Formula, Symmetry, System, Functional, Remark, Result
α-cristobalite SiO₂(101) slab bearing 4.9 single silanols (≡Si-OH) per square nanometer of surface, -, "band of the bend of OH bonded to Si (the 2nd highest in wavenumber of 4 such; one mode per cell) at the reacting site after the step O-H* + Si(nPr)(OMe)3 → O-Si(nPr)(OMe)2* + MeOH, 1.6 nm² cell", PBEsol, not checked against measurements; the product may have lower forms, infrared band strength per cell for out-of-plane polarisation 4.0 km/mol
near-interface N dangling bond back-bonded to two Ga and one Al for SiO₂ on polar Al₀.₂₅Ga₀.₇₅N faces, -, "0.8 Å into the Al0.25Ga0.75N from interface 2, the N face, (000-1), of Al0.25Ga0.75N against SiO2, total charge 0, reaction: N-H + H′2 → N-H′ + HH′", HISS, one path at one site in one model; not checked against measurements, forward energy barrier 2.38 eV; reverse barrier 2.38 eV; reaction energy 0.00 eV
Nb in place of one Ta atom in the top plane of the Ta(110) surface, -, -, rev-vdW-DF2, this method missed its lab check on pure metals, "formation energy of substitutional Nb on the Ta site (referenced to the elemental solids) -0.19 eV; seg. energy (ref. like site at depth 4.6 Å, negative favors this site) -0.18 eV"
the gas-phase dissociation MnCp(CO)(N2)⁺ → Mn(CO)(N2) + Cp⁺, -, -, ωB97M-V//ωB97X-D3(BJ), not checked against measurements; far from the other functionals; a ground state's spin is unsure, D(0 K) 5.93 eV
the third transition state in the aqueous cleavage of the Si-N bond of Si(NHSiH3)2(NH2)-NH2 (a cluster model of silicon nitride) by OH⁻ with N(CH3)4⁺, -, "3 further explicit waters, etchant at 1 mol/L, its parts already together, associative path; at this point: Si-N breaks", B3LYP-D4/C-PCM, -, silicon–nitrogen separation along the bond to the leaving group 2.542 angstrom; magnitude of the imaginary frequency ν‡ 101 cm-1
"hydroxylated hexagonal La2O3(0001), with 10.0 OH per nm²", -, "C atom (in C2H3O2; bonded to 2 O and C) of the adsorbed product of the step OH* + AcOH → OAc* + H2O, coverage 0.83 per nm²", r²SCAN ΔSCF on r²SCAN+rVV10 geometries, "not checked against measurements; one of several forms of this termination; the surface is metastable, as it has a lower form; the product may have lower forms; a little less sure, as it converged slowly", C 1s CLS vs. the C site with 2 O and one C as bonded neighbors in gas-phase AcOH -2.68 eV; C 1s final-state shift vs. C with 2 O and one C as nearest neighbors in AcOH vapor -1.89 eV
gas-phase dissociative electron attachment e⁻ + Ti(iPr)Cl3 → Ti(iPr)Cl2 + Cl⁻, -, -, CCSD(T)//ωB97X-D3(BJ), not checked against measurements; some of this molecule's thresholds have a large triples correction, reaction threshold energy from thermochemistry at 0 K 0.90 eV
"aqueous cleavage of the Si-Si bond of SiH-Si at a corner of a ten-atom cage cut from silicon and capped with H, as on a (111) face (a cluster model of silicon) by HF with H3O⁺", -, "3 further explicit waters, etchant at 1 mol/L, its parts already together, direct path with no adduct", ωB97M-V/C-PCM//B3LYP-D4, this method missed its lab check, "activation free energy at 25 °C (largest rise from the reactants or any earlier minimum) 175.8 kJ mol⁻¹; log₁₀(k_TST/s⁻¹) per bond (25 °C, [preassociated etchant] = 1 M) -18.0"
rutile SnO2, P42/mnm, "Mo on Sn's site, net spin 0 μB at charge +2 and 1 μB at charge +1", r²SCAN + one-dimensional multiphonon theory with HSE06 coupling, "other routes probably dominate; such values missed their lab check badly, and real capture can be far faster", σ_n(T = 300 K) for direct multiphonon capture of an electron at a defect of charge +2 4.8e-15 cm²
manganese substituting for cobalt at the coincidence interface between Si-terminated CoSi₂(111) and Ru(0001), -, "one solute atom per 0.86 nm², matched at 7:13 surface cells, rotated by 5.2°, Ru strained by 2% and 2%", PBEsol, "the same calculation in r2SCAN missed its lab check; an idealized interface, with no sites tried inside the Ru; the conductor would break within itself first", "Rice-Wang change in work of separation per solute atom, solute on the CoSi₂ fracture surface (negative if embrittling) 0.73 eV"
Hf-doped rutile GeO₂ (P42/mnm) with 6.25% of the Ge sites substituted (2.2×10²¹ cm⁻³), -, "periodic array of neutral dopants, at the undoped r2SCAN lattice, no spin-orbit coupling", LAK on r²SCAN geometries, not checked against measurements, "CB velocity ratio (doped/undoped, corrected for zone folding, at the E_F expected for 1 e⁻ per dopant) 0.97; unfolded CB spectral weight at E_F assuming 1 e⁻ per dopant 90 %; fraction of conduction-band weight on hafnium at the level one electron per dopant would fill to 1.7 %; percentage contribution of the replaced atom to the undoped conduction band, at the level it would fill to if each dopant gave one electron 3.4 %"
gas-phase dissociative electron attachment e⁻ + Ti(NMe2)(OH)3 → Ti(NMe2)(OH)2 + OH⁻, -, -, CCSD(T)//ωB97X-D3(BJ), not checked against measurements, reaction threshold energy from thermochemistry at 0 K 2.92 eV
"cubic SiC (3C, F-43m) with 3.12% of the silicon atoms replaced by zinc (1.5×10²¹ cm⁻³)", -, "periodic array of neutral dopants, at the undoped r2SCAN lattice, no spin-orbit coupling", TASK on r²SCAN geometries, not checked against measurements; its carriers are neither clearly free nor bound, net magnetisation per impurity atom 2 μB; magnetic moment of the zinc atom 0.18 μB; magnetization on the sites adjacent to Zn 0.68 μB
conversion of Ni(CH₃C(O)CHC(CH₂)O) to Ni plus CH₃C(O)CHC(CH₂)O (all adsorbed) on a Ni₂Al₃(10-11) slab terminated by Al atoms, -, -, rev-vdW-DF2, the saddle is mainly another motion than the bond's breaking, nickel-oxygen distance in the activated complex (bond being broken) 2.12 angstrom; modulus of the imaginary harmonic frequency of the transition structure on a rigid slab 134 cm-1; transition-state net Bader charge of the adsorbate -3.33 e; ZPE correction to the forward barrier -0.02 eV
alpha-gallium oxide, #167, "substitutional boron on the gallium site (B(Ga)), neutral, B relaxed off the site", PBEsol (partly with r²SCAN force constants) + T-matrix, not checked against measurements; the change in the bonds probably reaches beyond the atoms calculated, "lowest resonant phonon-scattering frequency, sharp or broad, from the scattering phase shifts 3.2 THz"
α-alumina, #167, "substitutional tantalum on the aluminum site (Ta(Al)), charge 0, spin 1, about C3 symmetry, nucleus: Al with 6 O at 1.84 to 1.98 Å, 3.57 Å from the atom with the most spin, mean of 3 alike", HSE06, -, Voronoi atomic spin population ρ 0.004 electrons; local s-channel spin population (PAW-sphere projection) 0.002 electrons; integrated p spin density inside the atomic PAW sphere 0.002 electrons; d contribution to the site's PAW-sphere spin magnetisation 0.001 electrons
amorphous Ga-Zn-O with Ga:Zn = 5:1, -, "Ga atom (bonded to 4 O; 3.26 Å from the defect) at an O vacancy (charge +2; the missing O was bonded to 3 Ga; nearest metals Ga at 2.2 Å, Ga at 2.3 Å, Ga at 2.4 Å, Ga at 2.9 Å and Ga at 3.3 Å)", LAK on r²SCAN geometries, such values missed their lab check; a learned potential made the glass, ⁷¹Ga quadrupole coupling C_Q (eQV_zz/h) -20.9 MHz
the transition state of the gas-phase addition CrO2Cl2 + BCl3 → CrO(BCl2O)Cl3, -, "singlet path, step 2 of 2", ωB97X-D3(BJ), -, interatomic distance R(B-Cl) for the bond cleaved during the reaction 2.26 angstrom; Mayer bond index of the B-Cl bond that the reaction cleaves 0.42; Cr-Cl internuclear distance for the bond formed in going from reactants to products 2.32 angstrom; Mayer bond order for the chromium–chlorine bond established in the course of the reaction 0.90; B-O internuclear distance for the bond formed in going from reactants to products 1.43 angstrom; Mayer bond order for the boron–oxygen bond established in the course of the reaction 0.96
amorphous 4:2:3 indium-gallium-zinc oxide, -, "O atom (bonded to 2 In and 1 Zn; 2.08 Å from the defect) at interstitial H (charge +1; as a hydroxyl; nearest metals In at 2.6 Å, In at 2.7 Å, In at 2.8 Å, In at 2.9 Å and Ga at 3.1 Å)", r²SCAN, such values missed their lab check; a learned potential made the glass, NQCC C_Q for ¹⁷O 4.42 MHz; quadrupole asymmetry parameter η 0.46
titanium monosilicide, #62, "substitutional hafnium on the silicon site (Hf(Si)), rich limits set by the pure elements or spontaneous vacancies, ignoring other compounds", r²SCAN, not checked against measurements, heat of solution of bulk hafnium at the Ti-rich limit 2.28 eV; heat of solution of bulk hafnium at the Si-rich limit 3.89 eV
polar orthorhombic (Pca21) Hf0.25Zr0.75O2 with Ti on 3.12% of the cation sites, -, "stress-free, one quasi-random Zr24Hf7TiO64 cell, single domain, axis 1 the long one and 3 along the polarization as counted from fluorite", PBEsol, not checked against measurements, elastic tensor component C11 352 GPa; elastic tensor component C22 375 GPa; elastic tensor component C33 365 GPa; elastic tensor component C23 122 GPa; elastic tensor component C13 103 GPa; elastic tensor component C12 136 GPa
ZnSnO₃ (amorphous), -, "reaction Zn-O + HCl → Zn-Cl + H-O of one molecule with one Zn-O bond, lowest found in a search over such bonds", r²SCAN+rVV10, this method missed its lab check on reaction energies; a learned potential made the glass; the search is unsure in glasses with a metal; includes a lasting rearrangement of the glass, overall reaction energy from the free gas molecule and guest-free glass to the product (negative if downhill) -0.62 eV
"initially bare anatase TiO2(001), after replacing 3.1 O per nm² by 2 Br each", -, 1.28 nm² cell, r²SCAN+rVV10, "a rebuilt layer, which a real surface needn't reach; the starting surface has a lower form", "mean net atomic charge (Bader) of added Br with 1 Ti neighbours -0.51 e; d(Br-Ti), mean for added Br bonded to 1 Ti 2.394 angstrom"
diamond cubic silicon, #227, "iodine substitutional (I(Si)), charge +2, 1 unpaired electron", PBEsol, "from a small supercell, whose images affect the defect strongly", minimum principal value of the onsite force-constant tensor Φ_ii of the iodine atom 3.5 eV/Å²; on-site force constant of I along the intermediate principal axis 3.5 eV/Å²; largest eigenvalue of the on-site force-constant matrix of I 4.2 eV/Å²
outward O diffusion at stepped Ir(211), -, "1.4 O atoms/nm², from its most stable site up to 2.15 Å deep to that on the surface", rev-vdW-DF2, "this method missed its lab check; a lower route may have been missed; only for the fall into a nearer minimum, so the whole way out may be far slower; the saddle leads to a state with a displaced host atom", attempt frequency ν_0 (T = 300 °C) 1.2e+13 s⁻¹
Zr substituting for one Si atom in the top layer of the Co/Si-terminated CoSi(100) surface, -, -, r²SCAN+rVV10 on rescaled rev-vdW-DF2 geometries, the same calculation in rev-vdW-DF2 missed its lab check on pure metals; the slab may have a lower magnetic state, "seg. energy (ref. like site at depth 4.4 Å, negative favors this site) -1.64 eV"
amorphous In-Ga-O with In:Ga = 1:2, -, "Ga atom (neighbours O at 1.93, 1.96, 2.04 and 2.08 Å; H at 1.57 Å; nearest metal Ga at 2.98 Å; 1.57 Å from the defect) at an O vacancy holding two H (charge +2; as one H on metal and a hydroxyl; the missing O was bonded to 3 Ga; nearest metals Ga at 1.8 Å, Ga at 2.3 Å, Ga at 2.7 Å, Ga at 3.0 Å and Ga at 3.0 Å)", r²SCAN, "not checked against measurements; a learned potential made the glass; without the cell's charged background, about 0.2 eV higher per unit of positive charge; with the core hole its sign may differ", "initial-state contribution to the Ga 1s binding energy shift from the average over Ga atoms in the defect-free film 0.50 eV; Ga 1s BE shift (initial state only, same atom, defective minus pristine) 0.39 eV"
baddeleyite-type hafnium oxide, -, "defect pair of substitutional barium on the hafnium site and substitutional niobium on the hafnium site (Ba(Hf)–Nb(Hf)), in its lowest form at each charge", HSE06, the pair may not be bound; the supercell may bias an open shell's anisotropy; not checked against measurements, "lowest eigenvalue of the elastic dipole tensor in charge state -3, with the Fermi level at the VBM (positive for lattice expansion) 18.6 eV; middle of the three eigenvalues of the elastic dipole P, charge state q = -3, Fermi level pinned at the VBM, P > 0 for expansion 28.2 eV; largest eigenvalue of the defect force-dipole tensor at charge -3, with the Fermi level at the valence band edge (positive when the defect expands the lattice) 41.2 eV"
Cl impurity in the coherent twin boundary (Σ3 [1-10](111) symmetric tilt) of FCC Rh, -, 1.33 solute atoms per nm², r²SCAN, this method missed its lab check, energy change on moving the solute from its most stable bulk Rh site to the most stable segregation site (negative if bound) -0.12 eV
an extra Zn atom in amorphous Ga2O3, -, "charge +2, Fermi level at mid-gap, mean over cells' lowest sites", HSE06 on r²SCAN geometries, not checked against measurements; a learned potential made the glass, solution energy relative to a free Zn atom -3.94 eV
V_Si on Si-terminated C11b WSi₂(112), -, top atoms shifted to the lowest form found in the cut's own cell, r²SCAN, this method missed its lab check on pure metals' adatoms; may depend on the cell's size; this form of the face wouldn't be stable in equilibrium, migration energy E_m for motion along [11-1] 1.01 eV; activation energy for migration across [11-1] 0.27 eV
the gas-phase protolysis NiCl2 + HI → NiClI + HCl, -, -, r²SCAN-D4//ωB97X-D3(BJ), the same calculation in ωB97M-V missed its lab check on transition metals' reaction enthalpies, enthalpy change of the reaction at 298 K -22.3 kJ mol⁻¹